Computed values

## Pd<sub>6</sub>MgAs (space group No. 123)
r2SCAN results
Re(ε) at 633 nm: -4.4
imaginary part of the dielectric function at 633 nm: 32

## Li<sub>2</sub>Na<sub>2</sub>SeS (space group No. 99)
r2SCAN results
atomic volume: 18.7 Å^3/atom

## PbMo3(BO3)4 (space group C2)
r2SCAN+U results
enthalpy of formation: -2.27 eV/atom

## CoNiMg<sub>14</sub>O<sub>16</sub> (space group No. 123)
r2SCAN+U results
electric field gradient V<sub>zz</sub> at Ni: 0.33 ×10²¹ V/m²
EFG asymmetry parameter η at the Ni site: 0.00
Ni quadrupolar coupling constant C<sub>Q</sub> (absolute value): 1.28 MHz
max. NQR freq. (Ni): 0.638 MHz
electric field gradient V<sub>zz</sub> at Co: 10.8 ×10²¹ V/m²
EFG asymmetry parameter η at the Co site: 0.11

## NbVMn (space group Imma)
r2SCAN results
volume scaling exponent of the magnetic moment: 3.38
K: 161 GPa

## PdRhNi<sub>3</sub> (space group No. 2)
r2SCAN results
compression modulus: 212 GPa

## Cs2NiH6 (space group Fm-3m)
r2SCAN results
n-type DOS effective mass: 2.7 m_0
N<sub>c</sub> at 300 K: 1.1e+20 cm^-3
splitting between the lowest and second-lowest conduction bands: 1.31 eV
energy spacing of the two uppermost valence bands: 0.00 eV

## GaAg<sub>2</sub>Mg<sub>7</sub> (space group No. 156)
r2SCAN results
elastic constant C<sub>11</sub>: 77.3 GPa
elastic constant C<sub>12</sub>: 44.9 GPa
elastic constant C<sub>13</sub>: 26.0 GPa
elastic constant C<sub>33</sub>: 85.5 GPa
elastic constant C<sub>44</sub>: 21.0 GPa
elastic constant C<sub>14</sub>: -6.5 GPa